trigonal BeZnS<sub>2</sub> in P3m1, No. 156, Be<sub>S</sub><sup>0</sup> (next to 3 Be and 1 Zn), 36-atom supercell at -3% (0001) epitaxial strain; GGA-PBEsol (remark: doubtful: a missing or small moment may come from starting with too little spin, or none); net magnetic moment of the simulation cell (spin only): 0.000 Bohr magnetons; largest on-site spin moment: 0.000 Bohr magnetons
rhombohedral ordered Mg<sub>0.8</sub>Zn<sub>0.2</sub>O in R-3m, No. 166, N<sub>O</sub> (site 3 of 3), 1 in every 20 substituted; PBE+D3; net magnetic moment of the simulation cell (spin only): 1 Bohr magnetons; largest on-site spin moment: 0.554 Bohr magnetons
H2CoO2 in C2/m, Ag substituting for Co, 1 in 6; rVV10 (remark: doubtful: the moment doesn't fit the electron count, so bands are partly filled on this k-mesh); net magnetic moment of the simulation cell (spin only): 3.182 Bohr magnetons; largest on-site spin moment: 2.566 Bohr magnetons
rhombohedral ordered Cs<sub>0.5</sub>K<sub>0.5</sub>H in R-3m, No. 166, Ba<sub>Cs</sub>, 1 in every 7 substituted; r2SCAN meta-GGA (remark: doubtful: the k-mesh, or the interpolation on it, may be too coarse); net magnetic moment of the simulation cell (spin only): 0.383 Bohr magnetons; largest on-site spin moment: 0.015 Bohr magnetons
hexagonal K<sub>3</sub>Cl<sub>2</sub>Br in P-6m2, No. 187, V<sub>K</sub><sup>0</sup> (next to 6 Cl), 24-atom host supercell; GGA-PBE; net magnetic moment of the simulation cell (spin only): 0.911 Bohr magnetons; largest on-site spin moment: 0.142 Bohr magnetons
chalcopyrite In<sub>0.5</sub>Ga<sub>0.5</sub>P in I-42d, No. 122, Fe<sub>Ga</sub>, 1 in every 8 substituted; GGA-PBEsol (remark: doubtful: the moment doesn't fit the electron count, so bands are partly filled on this k-mesh); net magnetic moment of the simulation cell (spin only): 3.593 Bohr magnetons; largest on-site spin moment: 2.620 Bohr magnetons
3C-SiC, P<sub>Si</sub>, 1 in every 27 substituted; GGA-PBEsol (remark: doubtful); net magnetic moment of the simulation cell (spin only): 0.209 Bohr magnetons; largest on-site spin moment: 0.002 Bohr magnetons
trigonal Ca<sub>3</sub>Ag<sub>3</sub>AsP<sub>2</sub> in P3, No. 143, V<sub>P</sub><sup>0</sup> (next to 3 Ag and 6 Ca), 27-atom host supercell; GGA-PBE (remark: doubtful); net magnetic moment of the simulation cell (spin only): 0.481 Bohr magnetons; largest on-site spin moment: 0.020 Bohr magnetons
tetragonal CoCr<sub>2</sub>O<sub>4</sub> in I4<sub>1</sub>/amd, No. 141, Sb<sub>Co</sub>, 1 in every 4 substituted; GGA-PBEsol; net magnetic moment of the simulation cell (spin only): 16 Bohr magnetons; largest on-site spin moment: 2.818 Bohr magnetons
MgZnSe2 in P3m1, Br substituting for Se (next to 1 Mg and 3 Zn), under -0.8% of biaxial strain in the (0001) plane, 1 in 18; GGA-PBE (remark: doubtful); net magnetic moment of the simulation cell (spin only): 0.000 Bohr magnetons; largest on-site spin moment: 0.000 Bohr magnetons
cubic ordered AlAs<sub>0.25</sub>P<sub>0.75</sub> in P-43m, No. 215, Al<sub>P</sub><sup>0</sup>, 32-atom host supercell; GGA-PBE (remark: doubtful); net magnetic moment of the simulation cell (spin only): 1.998 Bohr magnetons
trigonal In<sub>3</sub>GaSe<sub>3</sub>S in P3m1, No. 156, Cd<sub>In</sub> (next to 1 In and 3 S), 8.33% Cd substitution; PBE+D3(BJ) (remark: doubtful); net magnetic moment of the simulation cell (spin only): 0.214 Bohr magnetons; largest on-site spin moment: 0.011 Bohr magnetons